First-principles data

| formula | symmetry | case | theory | result | measured |
|---|---|---|---|---|---|
| Mo11Cr | Cmmm | - | PET-OMat-S (machine-learned potential) | E_f 0.03 eV/atom | - |
| AgNaAl2Te4 | I-4 | - | SG4 | m_e* 0.15 m_e | - |
| GdCoPbSi2 | Ama2 | - | r²SCAN | calculated VBM–CBM gap 0.00 eV | - |
| Pb6S2SeTe3 | Pmmm | - | HSE | a 4.451 Å; b lattice parameter 6.324 Å; cell parameter along the c axis 13.36 Å; ρ 7.811 g/cm³; average distance from each atom to its closest neighbor 3.133 Å; shortest Pb–neighbor distance in the first coordination shell 3.105 Å | - |
| C7Br9N | Fdd2 | - | PET-OMAD-S+D3(BJ) (machine-learned potential) | E_f 0.07 eV/atom | - |
| ilmenite CdSnO3 | R-3 | -2.4% uniaxial strain along [1-100] | HSE | cell parameter along the c axis 15.19 Å; ρ 7.184 g/cm³; average distance from each atom to its closest neighbor 2.073 Å; shortest Cd–neighbor distance in the first coordination shell 2.209 Å; d_max from Cd to its first coordination shell 2.510 Å; average lateral strain 0.905 % | unstrained CdSnO3 (ilmenite, R-3): a = 5.453, c = 14.96 Å (298 K); unstrained CdSnO3 (perovskite type, Pnma): density 7.615 g/cm³ (X-ray cell volume) |
| Hf2ZrSnO8 | I-42m | - | GGA-PBEsol | calculated E_g (direct) 3.774 eV | - |
| ordered PbI1.5Br0.5 | P-3m1 | with the lattice vectors of Ba2I3Br | LDA | m_e* 0.44 m_e | - |
| K3WO4F | P-43m | - | HSE | E_f -2.32 eV/atom | - |
| LaInCaTe3 | Cmcm | - | r²SCAN | calculated E_g (direct) 1.724 eV | - |
| Ca2CrSbO6 | C2/m | - | r²SCAN | ρ 5.018 g/cm³; average distance from each atom to its closest neighbor 2.045 Å; a 9.447 Å; b lattice parameter 5.471 Å; cell parameter along the c axis 5.499 Å; β (conventional cell) 125.4 degrees | - |
| PdSiSe | Pca21 | with the lattice vectors of PdSiS | GGA-PBEsol | Debye temperature from elastic wave velocities 408.9 K | - |